DFT results

alpha-quartz silicon(IV) oxide, pair made of sulfur substituting for oxygen and gallium substituting for silicon (S_{O}–Ga_{Si}), charge +2, spin 1/2, about C1 symmetry, nucleus: Ga with 4 O at 1.74 to 2.01 Å, part of the defect, 3.6 Å from the atom with the most spin by PBEsol on HSE06 geometries (remark: the isotropic part lacks core polarization) → isotropic hf interaction constant a of ⁶⁹Ga -2.56 MHz, ⁶⁹Ga anisotropic hyperfine parameter b (A∥ = a + 2b) 0.69 MHz
gas-phase insertion TaH3Cp2 + GeH2 → TaH2(GeH3)Cp2 by transition-state theory with Eckart tunneling on PW6B95-D3(BJ)//ωB97X-D3(BJ) (remark: the same calculation in ωB97M-V missed its lab check on rates; in ωB97M-V at 300 °C it's limited by collisions, so only an upper bound; overstated, as the saddle lies below the reactants; may be far slower at low pressure) → log10 of the bimolecular rate constant in cm³/(molecule·s) at 100 °C (high-pressure limit) -9.5, log10 of the bimolecular rate constant in cm³/(molecule·s) at 200 °C (high-pressure limit) -9.5, log10 of the bimolecular rate constant in cm³/(molecule·s) at 300 °C (high-pressure limit) -9.5, log10 of the bimolecular rate constant in cm³/(molecule·s) at 400 °C (high-pressure limit) -9.4
amorphous GeS2 with one added Li atom, q = 0 e, averaged over the simulation cells by DFT-r2SCAN (remark: a learned potential made the glass; charge or spin leaves the guest in some cells) → Bader charge of Li at the migration saddle point 0.91 e, total magnetic moment at the transition state of migration 1 μ_B, d_min(Li–X), X = any atom, migration saddle point 2.37 Å, strain energy of the glass at the transition state of migration 1.14 eV
Nd-doped polar orthorhombic HfO2 (Pca2₁) with Nd on 6.25% of cation sites and charge-compensating vacancies on 1.56% of O sites, Hf30Nd2O63 SQS supercell, one configuration, matched to the polar phase's (001) plane at -2% biaxial strain, own lowest-energy orientation by r²SCAN+rVV10 (remark: not checked against measurements) → total energy difference with respect to the Pca2_1 ferroelectric film -23.6 meV per formula unit
clean (0001) surface of cobalt, surface Co atom (bonded to 9 Co, and to C and O of the adsorbate; 0.1 Å above the adsorbate-free surface's top heavy atom) beside intact adsorbed butanal, surface coverage 1.19 nm⁻² by r²SCAN ΔSCF on r²SCAN+rVV10 geometries (remark: its lab check passed, but had no case like this; about the mean of a spin-split line) → ΔBE(Co 2p3/2) vs. the substrate peak 0.01 eV, initial-state component of the Co 2p3/2 binding energy shift with respect to the substrate line -0.15 eV, Co 2p3/2 core-level shift from the substrate line (final-state part only) 0.16 eV
SiGe (F-43m) with 6.25% of the Si atoms replaced by V (1.5×10²¹ cm⁻³), non-SOC calculation, ordered alloy host at its undoped r2SCAN lattice constants, periodic neutral impurity array by TASK on r²SCAN geometries (remark: not checked against measurements; one dopant per cell can't show mixed charge states) → ratio of free-hole concentration to dopant concentration 1
an S vacancy with added Cl near the interface of amorphous HfO2 on monolayer WS2, 1.5 Å into the monolayer WS2 from interface 1 by HISS (remark: one site in one model; includes a wider rearrangement of the stack; its depth differs with its charge; not checked against measurements) → chlorine binding energy (positive when bound, relative to the free atom) for a charge-conserving reaction at q = -1 2.77 eV, chlorine binding energy (positive when bound, relative to the free atom) for a charge-conserving reaction at q = -2 3.58 eV, E_b relative to an isolated Cl atom (positive if bound), E_F at the conduction-band minimum of monolayer WS2 3.47 eV
Mg at the Σ19 (116)[1-10] symmetric tilt grain boundary in bcc Mo, substituting for Mo, 3.27 solute atoms per nm² by PBEsol + Landauer transport (remark: the same calculation in r2SCAN missed its lab check on pure metals' clean boundaries; may not be converged) → change in specific resistance relative to the clean grain boundary 0.039 fΩ m², area-specific resistance 0.859 fΩ m², 1 − T̄ (T̄ = mean electron transmission probability) 52.2 %, areal Landauer conductance 0.6082 ×10¹⁵ S/m²